The band of the Si-O stretch of OH bonded to Si (3 modes per cell) at the reacting site after the step O-HfCl3* + N2H4 → O-HfCl2(NHNH2)* + HCl (earlier: HfCl4 binds at O-H and loses Cl as HCl) on α-cristobalite SiO₂(101) surface with 4.9 single silanol groups per nm² (1.6 nm² cell) was studied in r2SCAN+rVV10 (remark: not checked against measurements; the product may have lower forms), where its IIR per cell (E ⊥ surface) equals 98 km/mol.
The reaction O-H* + WF6 → O-WF5* + HF (first ligand exchange) on hydroxylated ZnO(101̄0) (wurtzite) with 3.0 terminal OH, 3.0 bridging OH and 3.0 H₂O per square nanometre (1.34 nm² cell) was studied in r2SCAN+rVV10 (remark: other bonds change too), where its TS distance between the H and F atoms that become bonded equals 0.99 Å, its TS distance between the W and O atoms that become bonded equals 1.80 Å, its TS bond length of the O–H bond that is cleaved equals 1.47 Å, its TS bond length of the W–F bond that is cleaved equals 2.68 Å and its lower limit of the transition-state imaginary frequency equals 95 cm^-1.
Zr on Ga's site in zinc-blende GaP (F-43m) (net spin 1 μB at charge 0 and 2 μB at charge -1) was studied in HISS + one-dimensional multiphonon theory with HSE06 coupling (remark: other routes probably dominate; such values missed their lab check badly, and real capture can be far faster), where its electron-capture cross section of the 0 charge state at room temperature, direct multiphonon process equals 8.3e-17 cm².
an Zn atom occupying an Zr site in amorphous ZrB₂ (mean over sites) was studied in PBEsol on r2SCAN geometries (remark: not checked against measurements; a learned potential made the glass; some hops differ from the host atom's; sites were chosen for an easy hop of the host's atom), where its binding energy with an adjacent zirconium vacancy, positive when binding is favorable equals 0.28 eV.
Within r2SCAN meta-GGA, V_O near the a-HfO₂/a-Al₂O₃ interface (3.0 Å into the amorphous Al2O3 from interface 1, at a site bonded to 3 Al, Fermi level at the VBM of amorphous HfO2, against O2 molecules) (remark: one site in one model; not converged with the cell's size; not checked against measurements) is found to have a formation energy of the defect with charge q = +1 of 3.39 eV.
An O atom (bonded to 1 Ga and 2 Zn; to 1 Ga and 3 Zn without the defect; 3.01 Å from the defect) at an O vacancy (charge +2; the missing O was bonded to 2 Ga and 1 Zn; nearest metals Zn at 2.3 Å, Ga at 2.9 Å, Ga at 2.9 Å, Zn at 3.0 Å and Zn at 3.2 Å) in amorphous gallium zinc oxide with an atomic Ga:Zn ratio of 1:5 was studied in r2SCAN meta-GGA (remark: such values missed their lab check; a learned potential made the glass; includes a lasting rearrangement of the glass), where its ¹⁷O quadrupole coupling C_Q (eQV_zz/h) equals 4.19 MHz and its EFG tensor asymmetry equals 0.66.
Within r2SCAN meta-GGA, selenium on the oxygen site (SeO) in c-In₂O₃ (net spin 1 μB at charge +3 and 0 μB at charge +2, in a metastable form at charge +3) (remark: it has rearranged away from the named sites; one charge is never the lowest (negative U); one charge would lose its carrier to a band) is found to have a configuration-coordinate difference ΔQ between the q = +3 and q = +2 equilibrium geometries of 2.18 amu^½ Å and a peak atomic displacement for the +3/+2 charge-state pair of 0.12 Å.
Within RPBE on rescaled r2SCAN geometries, a chlorine interstitial (Clᵢ) in MoSi₂ (I4/mmm, #139) (most stable site, Cl taken from HCl with release of H2) (remark: not checked against measurements) is found to have a heat of solution without zero-point correction of 8.91 eV and a solution energy with zero-point vibrational energy (ZPVE) evaluated at the r2SCAN level of 8.93 eV.
Within r2SCAN meta-GGA, AlRu (Pm3̄m, #221) (in tension along [210], other stresses relaxed) is found to have a minimum eigenvalue of the acoustic tensor at 10% tensile strain of 65.6 GPa and a minimum eigenvalue of the acoustic tensor at 15% tensile strain of 44.4 GPa.
the reaction AlH3(N(CH3)3)* → AlH3* + N(CH3)3* on Mo(110) precovered with 2.3 acac per nm² (1.75 nm² cell, acac: acetylacetonate) was studied in RPBE//rev-vdW-DF2 (remark: the layer has a lower arrangement that the search missed; the clean surface was searched harder than the layer; only an estimate, as no saddle converged; the clean surface's cell may differ in width), where its ΔEa,app (covered − clean), with gas-phase reference states equals 0.54 eV.
Within HSE06 on r2SCAN+rVV10 geometries, anatase TiO2 with 4 P for Ti and 1 Ti vacancy in 16 formula units (lowest arrangement found, stress-free, space group P1) (remark: not checked against measurements) is found to have a calculated band gap of 4.10 eV.
Within r2SCAN+rVV10, Ce-doped polar orthorhombic ZrO₂ (Pca2₁) with Ce on 12.5% of cation sites ((001) film at -2% biaxial strain, one quasi-random Zr28Ce4O64 cell, uniform polarization reversal through the tetragonal structure) (remark: not checked against measurements) is found to have a transition-state energy for polarization switching, relative to the initial polar state of 25.6 meV per formula unit, an end-point energy difference of the switching path (final minus initial) at fixed dopant arrangement of 4.5 meV per formula unit and a switched charge density along c divided by two (Ps) of 53.2 μC cm⁻².
two-step thermal ALD of PtSi on the Si termination of PtSi(011) (axis convention b < a < c) with the Pt(CH₂CHCH₂)₂ half-cycle followed by the SiH₃Cl half-cycle (doses: 10 Pa for 2 s then 100 Pa for 10 s, with 5 s purges) was studied in a mean-field microkinetic model on r2SCAN+rVV10//rev-vdW-DF2 (worse than guessing on published processes) (remark: this model missed its lab check; growth from the precursor alone may be false; the model has no sink for the precursor's carbon, so any that stays limits growth; some by-products' volatility is assumed; saturation is unsure, as dense layers rebuild the surface; no growth of PtSi; that may be false, as this functional puts deposition too far uphill), where its net per-cycle Pt growth at 200 °C equals 0.0095 atoms/nm² and its net per-cycle Si growth at 200 °C equals 0.0085 atoms/nm².
Within r2SCAN meta-GGA, a W atom (bonded to 1 N at 1.90 Å, 1 O at 1.94 Å and 5 W at 2.61 to 3.27 Å; bonded to the added N; in the electrode's outer plane that the polarization points towards) at interstitial N (in the electrode's outer plane that the polarization points towards) in a stack of orthorhombic Hf0.5Zr0.5O2 between W(001) electrodes with 6.0 more O per nm² (remark: one small model of the interface; the stack has a lower, rebuilt form; atoms move off their sites) is found to have a net atomic charge of W from Bader analysis of the ground state of 0.99 e.
A C atom (bonded to 2 H and 2 C; one of 2 alike) of intact adsorbed BuSH on pristine p(2×2)-reconstructed Ge(100) with buckled dimers (coverage 0.78 per nm²) was studied in HSE06 ΔSCF on r2SCAN+rVV10 geometries (remark: its lab check passed, but had no case like this), where its C 1s binding energy (referenced to the vacuum level of the adsorbate-free surface, calibrated to one measured line) equals 289.98 eV.
HF-exposed hydroxylated m-ZrO₂(001) (starting surface 7.5 bridging OH/nm², HF uptake 7.5 per nm²) (1.07 nm² cell) was studied in r2SCAN+rVV10 (remark: a rebuilt layer, which a real surface needn't reach), where its change in vacuum level on surface modification, aligned to the potential in the slab interior equals -0.18 eV.
Within r2SCAN meta-GGA, an In atom (bonded to 6 O; 3.37 Å from the defect) at interstitial H (charge -1; as H on metal; nearest metals Ga at 1.8 Å, In at 2.0 Å, In at 2.7 Å, Ga at 3.2 Å and In at 3.4 Å) in amorphous indium gallium oxide with an atomic In:Ga ratio of 1:2 (remark: not checked against measurements; a learned potential made the glass; usually not the lowest form at this charge; without the cell's charged background, about 0.2 eV higher per unit of positive charge; with the core hole its sign may differ) is found to have an In 1s binding energy shift in the initial-state approximation, relative to the In mean in the pristine film of -0.34 eV and an initial-state In 1s core-level shift (CLS) from the same atom's binding energy in the pristine structure of -0.07 eV.
Within harmonic transition-state theory on optB88-vdW//rev-vdW-DF2, the bond scission of adsorbed CH₄ that gives CH₃* and H* on iridium (100) (remark: the same calculation in rev-vdW-DF2 missed its lab check on barriers) is found to have a log10 of the forward rate constant in s⁻¹ at 200 °C of 7.1, a log10 of the forward rate constant in s⁻¹ at 300 °C of 7.8, a log10 of the forward rate constant in s⁻¹ at 400 °C of 8.2, a log10 of the backward rate constant in site⁻¹ s⁻¹ at 300 °C and unit coverages of 7.5 and a log10 of the probability of reaction per surface impingement from the gas at 300 °C of -3.2.
Within HISS, a Si vacancy with 3 added H atoms near the Si₃N₄/Si(001) interface (1.2 Å into the Si from interface 1) (remark: one site in one model; includes a wider rearrangement of the stack; the carrier is trapped on other atoms nearby; not checked against measurements) is found to have an energy required to remove 3 H as free atoms, with the charge staying at -1 of 8.37 eV, a binding energy relative to 3 free H atoms (positive if bound), Fermi level at mid-gap of Si of 8.78 eV and an E_bind (positive = bound) referenced to 3 H atoms in vacuum, EF = EC of Si of 8.32 eV.
An In atom (bonded to 5 O; 2.54 Å from the defect) at an O vacancy (charge 0; the missing O was bonded to 3 In; nearest metals In at 1.9 Å, In at 2.0 Å, In at 2.5 Å, Zn at 3.0 Å and Zn at 3.1 Å) in amorphous indium zinc oxide with an atomic In:Zn ratio of 2:1 was studied in HSE06 on r2SCAN geometries (remark: such values missed their lab check, which had only other elements; a learned potential made the glass), where its ¹¹⁵In quadrupole coupling C_Q (eQV_zz/h) equals 230 MHz.
Within r2SCAN with HSE06 band edges, vanadium on the cerium site in cubic CeO₂ (remark: less sure for a partly filled d or f shell; r2SCAN misplaces the host's 4f levels; the host's gap may be too narrow; this method missed its lab check) is found to have a transition level ε(1+/2+) measured from the VBM of 0.58 eV, a transition level ε(1+/2+) measured down from the CBM of 3.04 eV, a transition level ε(1-/1+) measured from the VBM of 2.87 eV and a transition level ε(1-/1+) measured down from the CBM of 0.76 eV.
Within LAK ΔSCF on r2SCAN geometries, an Al atom (bonded to 7 Ti at 2.72 to 2.90 Å, 1 Al at 2.74 Å and 1 Hf at 3.35 Å; bonded to the added Al; in the electrode's outer plane) at Al on Ti's site (in the electrode's outer plane) in a stack of metal-insulator-metal stack (monoclinic HfO₂(001), Ti₃AlC(001) electrodes) (remark: atoms' shifts narrowly missed their lab check; one small model of the interface; the stack's own moments are left out; the frozen core made Al's shifts 12% off in test molecules) is found to have a ΔBE (Al 2p, same atom, with defect minus without) of 0.19 eV.
An O atom (bonded to 3 Ga; 2.82 Å from the defect) at an O vacancy holding one H (charge +1; as H on metal; the missing O was bonded to 3 Ga; nearest metals Ga at 1.7 Å, Ga at 2.1 Å, Ga at 2.3 Å, Ga at 3.3 Å and Ga at 3.3 Å) in glassy Ga₂O₃ was studied in HSE06 on r2SCAN geometries (remark: such values missed their lab check; a learned potential made the glass), where its ¹⁷O quadrupole coupling C_Q (eQV_zz/h) equals 6.30 MHz.
Interstitial Ni in HfB2 (P6/mmm) was studied in optB86b-vdW on r2SCAN geometries (remark: not checked against measurements; may not be converged with the cell's size; it pushes an atom of B off its site), where its dissolution energy of Ni, referenced to bulk Ni equals 6.06 eV.
polar o-Hf₀.₅Zr₀.₅O₂ co-doped on the cation sublattice with Si (6.25%) and Ce (6.25%) (stress-free, one quasi-random Hf14Zr14Si2Ce2O64 cell) was studied in DFT-LDA (remark: not checked against measurements), where its Hill average of the bulk modulus, KH equals 198 GPa and its G_VRH equals 88 GPa.
Within RPBE//r2SCAN+rVV10, the reaction PH3(g) → PH2* + H* (dissociative adsorption) at neighbouring atoms of two dimers in one row (bare Ge and bare Ge) on clean Si(001)-2×1 (2.36 nm² cell) (remark: r2SCAN+rVV10 missed its lab check on barriers; a state with two lone dangling bonds may have a lower, spin-polarized form) is found to have an apparent barrier referenced to separated reactants of 0.21 eV and an activation energy for the back reaction of 0.86 eV.
Within r2SCAN + harmonic transition-state theory, an ordinary near-interface As–As bond in Al₂O₃/GaAs(001) (As-terminated substrate) (1.5 Å into the GaAs from interface 2, the lower As-terminated (001) face of GaAs against Al2O3, total charge +1, reaction: among the atoms of As-H-As, a step that breaks As-H, As-As and O-Al and forms As-As, As-Al and O-H) (remark: one path at one site in one model; a more direct path may be much lower; an end point may not be fully relaxed; more than one step, with one saddle converged; the products have a lower arrangement; only H's modes are counted; no tunnelling; not checked against measurements) is found to have a kinetic isotope effect on the reverse rate constant, kH/kD, at 125 °C of 4.4 and a kinetic isotope effect on the reverse rate constant, kH/kD, at 400 °C of 2.5.
An O atom (bonded to 3 In and 1 Zn; 3.00 Å from the defect) at an O vacancy (charge 0; the missing O was bonded to 3 In; nearest metals In at 2.0 Å, In at 2.3 Å, In at 2.6 Å, Zn at 3.2 Å and Zn at 3.3 Å) in amorphous In-Zn oxide (In:Zn = 1:1) was studied in LAK on r2SCAN geometries (remark: such values missed their lab check; a learned potential made the glass; it may ionize in a larger cell), where its ¹⁷O quadrupole coupling C_Q (eQV_zz/h) equals -2.49 MHz.
gas-phase Ru(p-cymene)(chd) + OH ⟶ Ru(cyclo[C(CH(CH₂)(CH₃))CHCHC(CH₃)CHCH])(chd) + H₂O (chd: 1,3-cyclohexadiene, cymene: p-cymene) was studied in transition-state theory with Eckart tunneling on ωB97M-V//ωB97X-D3(BJ) (remark: not checked against measurements), where its decadic logarithm of the fraction of reactive collisions in the infinite-pressure limit at 100 °C equals -4.0, its decadic logarithm of the fraction of reactive collisions in the infinite-pressure limit at 200 °C equals -4.0, its decadic logarithm of the fraction of reactive collisions in the infinite-pressure limit at 300 °C equals -4.0 and its decadic logarithm of the fraction of reactive collisions in the infinite-pressure limit at 400 °C equals -4.0.
Within rev-vdW-DF2, an ordered monolayer of the phosphonic acid C11H25O3P (R-PO(OH)2 → RPO3H* + ½ H2, R = undecyl) on clean Ta(110) (5.21 molecules per nm², 2 per cell) is found to have a number of gauche defects in the chains of 0 per cell, a mean number of adsorbate–substrate bonds of 3 per molecule and an average O–Ta bond length (molecule–surface) of 2.27 Å.
Within HSE06 + a hydrogenic model with r2SCAN's band mass, interstitial Li in MgZn7Se8 (F-43m) (an ordered alloy) (remark: a lower state may be missing; the host's gap may be too narrow; this method missed its lab check) is found to have a transition level ε(0/1+) measured from the VBM of 2.47 eV and a transition level ε(0/1+) measured down from the CBM of 0.02 eV.
Within r2SCAN meta-GGA, an O atom (bonded to 1 In, 1 Ga and 1 Zn; 3.86 Å from the defect) at interstitial H (charge -1; as a hydroxyl; nearest metals Ga at 2.3 Å, Ga at 2.6 Å, Zn at 2.6 Å, Ga at 2.7 Å and In at 2.9 Å) in In-Ga-Zn oxide (amorphous, 3:2:1 metal atomic ratio) (remark: not checked against measurements; a learned potential made the glass; it may ionize in a larger cell; metals trap two of the electrons, and in HSE06 such forms are almost never as stable as charge +1; without the cell's charged background, about 0.2 eV higher per unit of positive charge; with the core hole its sign may differ) is found to have an O 1s binding energy shift in the initial-state approximation, relative to the O mean in the pristine film of -0.06 eV and an initial-state O 1s core-level shift (CLS) from the same atom's binding energy in the pristine structure of 0.14 eV.